{"formula": "HfReSe4", "sg": "P2/m", "case": "at 4 GPa", "xc": "PBEsol", "electronic density of states near the Fermi level (within about 0.2 eV) [states/eV per atom]": 0.477}
{"formula": "hexagonal Gd2O3", "sg": "P-3m1", "case": "-2% uniaxial strain along [11-20]", "xc": "MACE-MPA-0+D3(BJ) (machine-learned potential)", "E(ε) − E(0) [meV atom⁻¹]": 1.397, "σ_uniaxial (tensile > 0) [GPa]": -1.505}
{"formula": "La2CdGe", "sg": "Amm2", "xc": "RPBE", "electronic density of states near the Fermi level (within about 0.2 eV) [states/eV per atom]": 1.183, "average band velocity magnitude at EF [10⁵ m/s]": 1.904}
{"formula": "Cd6S3SeTe2", "sg": "P3m1", "case": "+1.5% biaxial strain in the (0001) plane", "xc": "PET-MAD-S 1.6 (machine-learned potential)", "E(ε) − E(0) [meV atom⁻¹]": 3.089, "mean in-plane stress σ∥ (positive = tensile) [GPa]": 1.115}